Relaxed structures from a DFT study of C on Si's site next to vanadium (V, which isn't a vacancy) on Si's site in SiC (P63mc); 4H polytype

They can include metastable forms, forms that only their symmetry keeps from distorting, and reference structures, such as a clean host or a free molecule. Many lattices were held, and may come from another functional. Learned potentials proposed many of the starting structures, and made any amorphous part.

A supercell with the defect (81 C, 78 Si and 1 V atoms, charge -1, net moment 2 μB), relaxed in r2SCAN:
160
Lattice="-6.1558 10.6622 0 7.6948 -2.6655 -10.0772 -12.3116 -5.3311 0" pbc="T T T"
Si 0.03 -5.341 -10.066
Si 1.564 -2.696 -10.072
Si 4.561 -2.717 -10.075
Si 3.081 -0.001 -10.076
Si -4.602 2.716 -10.072
C -3.092 5.336 -8.396
C -6.157 -5.336 -8.193
C -3.077 -5.327 -8.187
C -7.692 -2.664 -8.192
C -4.617 -2.668 -8.188
C -1.54 -2.662 -8.188
C 1.534 -2.662 -8.189
C 4.614 -2.662 -8.188
C -9.229 -0.001 -8.189
C -6.151 0.002 -8.189
C -3.079 -0.002 -8.188
C -0.002 0.003 -8.189
C 3.081 0.004 -8.186
C -10.771 2.668 -8.189
C -7.696 2.665 -8.186
C -4.619 2.665 -8.189
C -1.542 2.666 -8.192
C 1.544 2.666 -8.189
C -6.165 5.332 -8.183
C 0.004 5.336 -8.118
Si -4.618 -6.223 -7.56
Si -6.159 -3.559 -7.563
Si -3.076 -3.553 -7.554
Si -0.004 -3.551 -7.556
Si -7.695 -0.886 -7.56
Si -4.618 -0.888 -7.557
Si -1.54 -0.887 -7.554
Si 1.54 -0.885 -7.562
Si 4.615 -0.893 -7.558
Si -9.238 1.774 -7.56
Si -6.157 1.778 -7.557
Si -3.077 1.779 -7.562
Si 0.001 1.787 -7.565
Si 3.078 1.781 -7.557
Si -7.699 4.441 -7.554
Si 1.529 4.45 -7.562
Si -4.603 4.454 -7.61
Si -1.547 4.463 -7.619
Si -3.078 7.089 -7.612
Si -0.001 7.099 -7.562
C -7.695 -6.219 -5.66
C -9.23 -3.553 -5.658
C -6.16 -3.557 -5.669
C -3.078 -3.552 -5.658
C -10.766 -0.893 -5.657
C -7.692 -0.889 -5.66
C -4.619 -0.89 -5.664
C -1.541 -0.889 -5.656
C 1.54 -0.888 -5.667
C -12.311 1.787 -5.659
C -9.236 1.777 -5.661
C -6.158 1.776 -5.658
C -3.081 1.77 -5.665
C 0 1.782 -5.669
C -10.775 4.445 -5.664
C -7.7 4.443 -5.658
C -4.606 4.449 -5.698
C -1.562 4.443 -5.69
C -6.165 7.113 -5.658
C -3.077 7.091 -5.698
Si -4.614 2.67 -5.051
Si -1.544 2.669 -5.051
Si -6.15 5.33 -5.052
Si -0.006 5.329 -5.064
Si -4.611 7.99 -5.054
Si -6.154 -5.33 -5.032
Si -10.77 -2.663 -5.038
Si -7.691 -2.664 -5.031
Si -4.623 -2.668 -5.048
Si -1.547 -2.66 -5.008
Si -9.235 -0.002 -5.038
Si -6.155 -0.005 -5.028
Si -3.081 -0.006 -5.03
Si 0.001 0.006 -5.042
Si 3.078 0 -5.038
Si -10.776 2.666 -5.038
Si -7.698 2.665 -5.034
Si -9.242 5.334 -5.031
Si -3.078 5.328 -5.049
Si -1.539 7.992 -5.05
C -4.632 -2.671 -3.181
C -12.315 -0.006 -3.162
C 0.001 0.006 -3.164
C -13.85 2.665 -3.156
C -10.773 2.664 -3.15
C -4.615 2.666 -3.159
C -1.539 2.658 -3.155
C -6.146 5.324 -3.17
C -3.076 5.329 -3.157
C -4.608 7.99 -3.17
C -9.235 -5.332 -3.148
C -10.768 -2.666 -3.148
C -7.687 -2.665 -3.136
C -9.232 0 -3.149
C -6.154 -0.012 -3.132
C -3.086 -0.012 -3.14
C -7.697 2.665 -3.143
C -12.307 5.338 -3.136
C -9.252 5.334 -3.144
C -7.709 7.999 -3.098
Si -10.774 -4.442 -2.515
Si -7.697 -4.444 -2.511
Si -12.312 -1.783 -2.524
Si -9.227 -1.776 -2.516
Si -6.13 -1.799 -2.486
Si -3.145 -1.792 -2.467
Si -13.848 0.887 -2.526
Si -10.775 0.884 -2.525
Si -7.693 0.884 -2.514
Si -4.616 0.89 -2.512
Si -1.544 0.872 -2.521
Si -15.388 3.55 -2.519
Si -12.307 3.559 -2.521
Si -9.24 3.558 -2.513
Si -6.151 3.553 -2.519
Si -3.075 3.552 -2.524
Si -7.692 6.191 -2.512
Si -4.616 6.219 -2.525
Si -10.775 6.259 -2.49
Si -6.134 8.896 -2.511
C -7.684 6.081 -0.672
C -6.041 8.95 -0.672
C -10.761 -4.42 -0.621
C -6.033 -1.873 -0.556
C -12.31 -1.79 -0.626
C -9.205 -1.77 -0.622
C -1.56 0.843 -0.628
C -13.839 0.896 -0.628
C -10.774 0.882 -0.626
C -7.684 0.871 -0.622
C -4.626 0.907 -0.62
C -6.141 3.537 -0.624
C -15.364 3.552 -0.624
C -12.288 3.585 -0.625
C -9.256 3.56 -0.621
C -3.07 3.552 -0.628
C -13.856 6.219 -0.618
C -4.61 6.216 -0.63
C -10.783 6.416 -0.564
C -9.553 8.834 -0.591
V -7.757 8.002 -0.088
Si -10.756 -2.66 0
Si -15.385 0.003 -0.006
Si -12.312 -0.008 -0.002
Si -9.228 0.001 0
Si -1.546 2.638 -0.005
Si -16.921 2.673 -0.008
Si -13.832 2.681 -0.002
Si -10.773 2.664 -0.001
Si -7.692 2.67 -0.003
Si -18.452 5.325 -0.008
Si -15.391 5.33 0
Si -6.154 5.318 -0.005
Si -9.244 5.369 0
C -10.816 8.019 -0.009

A supercell with the defect (49 C, 46 Si and 1 V atoms, charge -1, net moment 2 μB), relaxed in r2SCAN:
96
Lattice="9.2337 5.3311 0 -9.2337 5.3311 0 0 5.3311 10.0772" pbc="T T T"
Si -4.579 2.653 0.008
Si -3.051 5.3 0.001
Si -0.061 5.288 0.002
Si -1.537 8.009 0
C -1.552 2.669 1.691
C -6.154 5.328 1.893
C -3.081 5.332 1.888
C -0.005 5.334 1.892
C 3.075 5.334 1.894
C 6.153 5.33 1.886
C -4.612 7.996 1.887
C -1.539 7.998 1.892
C 1.536 7.996 1.888
C 4.611 7.995 1.897
C -0.002 10.662 1.888
C 1.542 2.669 1.963
Si -0.007 1.795 2.465
Si -4.618 4.442 2.52
Si -1.541 4.423 2.47
Si 1.536 4.432 2.521
Si 4.615 4.441 2.514
Si -6.163 7.116 2.517
Si -3.079 7.107 2.515
Si 0 7.106 2.519
Si 3.074 7.107 2.525
Si 6.17 7.115 2.472
Si -1.539 9.777 2.514
Si 1.538 9.776 2.518
C -1.542 4.424 4.385
C 1.536 4.453 4.426
C -6.146 7.107 4.423
C -3.078 7.102 4.407
C 0 7.108 4.417
C 3.073 7.112 4.426
C 6.167 7.108 4.387
C -4.615 9.771 4.411
C -1.541 9.769 4.408
C 1.536 9.773 4.42
C 4.618 9.773 4.416
C -0.022 12.439 4.394
Si -3.073 5.328 5.035
Si -0.01 5.329 5.035
Si 3.078 5.331 5.04
Si -7.702 7.997 5.024
Si -4.612 7.995 5.045
Si -1.544 7.994 5.025
Si 4.624 7.995 5.031
Si 7.693 7.993 5.033
Si -3.076 10.66 5.034
Si -0.008 10.663 5.037
Si 3.079 10.667 5.041
Si 1.53 8.001 5.068
C -0.023 5.334 6.926
C -4.607 7.998 6.937
C -1.553 7.992 6.893
C 4.627 7.99 6.916
C -6.149 10.654 6.918
C -3.075 10.652 6.934
C -0.009 10.654 6.932
C 3.075 10.666 6.919
C 6.161 10.668 6.934
C -1.542 13.328 6.921
C 1.533 13.324 6.926
C 1.523 7.998 6.979
Si 1.537 6.191 7.564
Si -1.544 6.26 7.583
Si -6.152 8.879 7.559
Si -3.053 8.867 7.586
Si -0.069 8.874 7.606
Si 3.096 8.895 7.569
Si 6.16 8.891 7.56
Si -4.615 11.545 7.557
Si 1.529 11.539 7.557
Si -1.542 11.555 7.564
Si 4.613 11.552 7.563
Si -0.008 14.221 7.558
C 1.552 6.08 9.406
C 3.19 8.944 9.41
C -1.549 6.419 9.511
C -2.95 8.795 9.52
C -0.318 8.84 9.485
C -6.12 8.856 9.454
C 6.19 8.921 9.453
C -4.599 11.528 9.452
C 1.511 11.515 9.453
C -1.554 11.577 9.457
C 4.619 11.566 9.457
C -0.017 14.23 9.453
V 1.475 7.998 9.993
Si -0.01 5.371 10.075
C -1.582 8.022 10.062
Si 4.636 8.009 10.068
Si -6.151 10.639 10.071
Si 3.089 10.657 10.072
Si 6.169 10.713 10.076
Si 1.537 13.319 10.071

A supercell with the defect (49 C, 46 Si and 1 V atoms, charge -1, net moment 2 μB), relaxed in HSE06:
96
Lattice="9.2337 5.3311 0 -9.2337 5.3311 0 0 5.3311 10.0772" pbc="T T T"
Si -4.577 2.653 0.008
Si -3.05 5.297 0.001
Si -0.065 5.286 0
Si -1.537 8.009 0
C -1.552 2.669 1.678
C -6.154 5.328 1.893
C -3.081 5.332 1.888
C -0.005 5.333 1.892
C 3.075 5.334 1.894
C 6.153 5.33 1.886
C -4.612 7.996 1.886
C -1.539 7.998 1.893
C 1.536 7.996 1.888
C 4.611 7.995 1.897
C -0.003 10.662 1.888
C 1.542 2.669 1.972
Si -0.009 1.795 2.466
Si -4.618 4.442 2.52
Si -1.541 4.421 2.468
Si 1.536 4.432 2.524
Si 4.615 4.441 2.514
Si -6.163 7.116 2.52
Si -3.08 7.107 2.514
Si 0 7.106 2.519
Si 3.074 7.107 2.525
Si 6.171 7.116 2.47
Si -1.539 9.777 2.514
Si 1.537 9.776 2.518
C -1.542 4.423 4.384
C 1.536 4.455 4.427
C -6.145 7.107 4.425
C -3.078 7.102 4.407
C 0 7.108 4.416
C 3.073 7.112 4.426
C 6.168 7.108 4.385
C -4.615 9.771 4.412
C -1.541 9.769 4.407
C 1.536 9.773 4.42
C 4.619 9.773 4.417
C -0.024 12.439 4.394
Si -3.072 5.328 5.035
Si -0.012 5.329 5.035
Si 3.078 5.331 5.04
Si -7.702 7.997 5.022
Si -4.611 7.996 5.046
Si -1.544 7.994 5.023
Si 4.625 7.994 5.029
Si 7.692 7.992 5.034
Si -3.075 10.659 5.034
Si -0.009 10.663 5.036
Si 3.079 10.666 5.04
Si 1.53 8.001 5.068
C -0.024 5.335 6.927
C -4.606 7.999 6.939
C -1.554 7.992 6.891
C 4.628 7.99 6.915
C -6.149 10.655 6.918
C -3.074 10.652 6.935
C -0.01 10.654 6.932
C 3.075 10.666 6.919
C 6.162 10.669 6.935
C -1.542 13.328 6.921
C 1.532 13.324 6.926
C 1.522 7.999 6.979
Si 1.537 6.19 7.564
Si -1.545 6.262 7.585
Si -6.152 8.88 7.559
Si -3.052 8.867 7.588
Si -0.072 8.875 7.606
Si 3.097 8.895 7.568
Si 6.16 8.892 7.56
Si -4.615 11.545 7.557
Si 1.529 11.539 7.557
Si -1.542 11.555 7.564
Si 4.613 11.552 7.564
Si -0.008 14.222 7.558
C 1.552 6.079 9.405
C 3.191 8.945 9.409
C -1.55 6.431 9.515
C -2.941 8.788 9.524
C -0.325 8.836 9.486
C -6.119 8.855 9.454
C 6.192 8.923 9.453
C -4.597 11.527 9.452
C 1.51 11.514 9.453
C -1.556 11.578 9.457
C 4.618 11.566 9.457
C -0.018 14.231 9.453
V 1.476 7.999 10
Si -0.011 5.371 10.074
C -1.583 8.02 10.062
Si 4.638 8.01 10.066
Si -6.152 10.638 10.07
Si 3.09 10.657 10.071
Si 6.17 10.715 10.075
Si 1.537 13.318 10.07

A supercell with the defect (49 C, 46 Si and 1 V atoms, charge -1, net moment 2 μB), relaxed in PBEsol:
96
Lattice="9.2337 5.3311 0 -9.2337 5.3311 0 0 5.3311 10.0772" pbc="T T T"
Si -0.019 0.048 0.001
Si -4.576 2.654 0.008
Si -3.047 5.294 0.001
Si -0.054 5.283 0.003
Si -1.535 8.009 0.001
C -1.556 2.668 1.67
C 1.541 2.669 1.923
C -6.154 5.328 1.894
C -3.08 5.332 1.889
C -0.004 5.334 1.893
C 3.076 5.335 1.896
C 6.152 5.33 1.887
C -4.611 7.996 1.887
C -1.539 7.998 1.893
C 1.536 7.998 1.888
C 4.61 7.996 1.898
C -0.004 10.662 1.889
Si -0.013 1.797 2.454
Si -4.617 4.443 2.523
Si -1.541 4.418 2.467
Si 1.537 4.432 2.513
Si 4.615 4.441 2.515
Si -6.163 7.118 2.51
Si -3.078 7.106 2.516
Si 0 7.106 2.52
Si 3.073 7.108 2.526
Si 6.171 7.116 2.471
Si -1.54 9.777 2.515
Si 1.537 9.777 2.519
C -1.542 4.423 4.382
C 1.535 4.45 4.42
C -6.148 7.109 4.418
C -3.078 7.102 4.409
C 0 7.108 4.417
C 3.072 7.113 4.427
C 6.168 7.108 4.386
C -4.615 9.771 4.412
C -1.541 9.769 4.409
C 1.537 9.773 4.42
C 4.619 9.773 4.418
C -0.021 12.44 4.385
Si -3.071 5.328 5.037
Si -0.011 5.328 5.034
Si 3.077 5.33 5.038
Si -7.703 7.996 5.022
Si -4.612 7.996 5.045
Si -1.543 7.994 5.027
Si 4.624 7.994 5.032
Si 7.694 7.993 5.034
Si -3.075 10.66 5.036
Si -0.008 10.664 5.036
Si 3.078 10.668 5.04
Si 1.529 8.001 5.069
C -0.024 5.335 6.928
C -4.606 7.999 6.939
C -1.552 7.992 6.894
C 4.626 7.989 6.918
C -6.15 10.655 6.919
C -3.075 10.651 6.937
C -0.009 10.653 6.934
C 3.075 10.665 6.92
C 6.163 10.668 6.937
C -1.542 13.327 6.921
C 1.532 13.323 6.925
C 1.521 7.999 6.98
Si 1.537 6.194 7.562
Si -1.544 6.262 7.59
Si -6.152 8.879 7.558
Si -3.052 8.867 7.593
Si -0.066 8.874 7.615
Si 3.092 8.894 7.571
Si 6.159 8.891 7.56
Si -4.615 11.545 7.559
Si 1.529 11.539 7.559
Si -1.541 11.553 7.565
Si 4.613 11.552 7.563
Si -0.008 14.222 7.557
C 1.556 6.096 9.411
C 3.176 8.935 9.419
C -1.553 6.438 9.521
C -2.935 8.785 9.527
C -0.323 8.821 9.501
C -6.119 8.858 9.454
C 6.189 8.922 9.453
C -4.594 11.526 9.454
C 1.511 11.517 9.455
C -1.55 11.575 9.457
C 4.617 11.564 9.457
C -0.015 14.239 9.453
V 1.466 7.997 9.967
C -1.587 8.012 10.069
Si 4.638 8.005 10.07
Si -6.146 10.64 10.075
Si 3.086 10.658 10.075
Si 6.17 10.714 10.076
Si 1.538 13.322 10.071

A supercell with the defect (49 C, 46 Si and 1 V atoms, charge -1, net moment 2 μB), relaxed in RPBE:
96
Lattice="9.2337 5.3311 0 -9.2337 5.3311 0 0 5.3311 10.0772" pbc="T T T"
Si -4.578 2.654 0.008
Si -3.049 5.296 0
Si -0.058 5.286 0.001
Si -1.536 8.009 0.001
C -1.554 2.668 1.678
C 1.541 2.669 1.943
C -6.154 5.328 1.894
C -3.08 5.332 1.888
C -0.004 5.334 1.893
C 3.076 5.335 1.895
C 6.152 5.33 1.887
C -4.611 7.996 1.887
C -1.539 7.998 1.893
C 1.536 7.997 1.888
C 4.611 7.996 1.898
C -0.003 10.662 1.889
Si -0.012 1.796 2.46
Si -4.617 4.443 2.522
Si -1.541 4.419 2.469
Si 1.537 4.433 2.518
Si 4.615 4.441 2.515
Si -6.163 7.117 2.514
Si -3.079 7.106 2.516
Si 0 7.106 2.52
Si 3.074 7.108 2.526
Si 6.172 7.116 2.472
Si -1.539 9.777 2.515
Si 1.537 9.777 2.519
C -1.542 4.423 4.383
C 1.535 4.452 4.423
C -6.147 7.108 4.42
C -3.078 7.102 4.408
C 0.001 7.108 4.417
C 3.072 7.113 4.426
C 6.168 7.108 4.386
C -4.615 9.771 4.411
C -1.541 9.769 4.408
C 1.536 9.773 4.42
C 4.619 9.773 4.417
C -0.022 12.439 4.389
Si -3.072 5.328 5.036
Si -0.012 5.329 5.034
Si 3.078 5.33 5.038
Si -7.702 7.996 5.022
Si -4.612 7.995 5.045
Si -1.544 7.994 5.025
Si 4.624 7.994 5.031
Si 7.693 7.992 5.034
Si -3.076 10.66 5.035
Si -0.008 10.664 5.036
Si 3.079 10.667 5.039
Si 1.53 8.001 5.069
C -0.024 5.334 6.927
C -4.606 7.999 6.939
C -1.552 7.992 6.893
C 4.627 7.989 6.917
C -6.149 10.655 6.918
C -3.075 10.652 6.936
C -0.008 10.653 6.933
C 3.075 10.666 6.919
C 6.163 10.668 6.936
C -1.542 13.327 6.921
C 1.532 13.323 6.925
C 1.522 7.999 6.98
Si 1.536 6.192 7.562
Si -1.544 6.26 7.588
Si -6.152 8.88 7.558
Si -3.053 8.868 7.591
Si -0.067 8.876 7.612
Si 3.095 8.895 7.569
Si 6.159 8.891 7.56
Si -4.616 11.545 7.558
Si 1.53 11.539 7.558
Si -1.542 11.554 7.564
Si 4.613 11.552 7.563
Si -0.008 14.221 7.557
C 1.554 6.087 9.408
C 3.185 8.94 9.415
C -1.551 6.43 9.517
C -2.942 8.789 9.524
C -0.324 8.831 9.493
C -6.12 8.856 9.454
C 6.191 8.922 9.453
C -4.596 11.527 9.453
C 1.511 11.516 9.454
C -1.552 11.577 9.457
C 4.618 11.566 9.456
C -0.016 14.235 9.453
V 1.47 8 9.977
Si -0.017 5.374 10.076
C -1.586 8.016 10.067
Si 4.639 8.007 10.069
Si -6.148 10.639 10.074
Si 3.088 10.659 10.074
Si 6.17 10.713 10.075
Si 1.537 13.321 10.07
